{"compound": "WMo9", "space_group": "P4/mmm", "method": "EAM (force field)", "V/N [Å³/atom]": 15.7}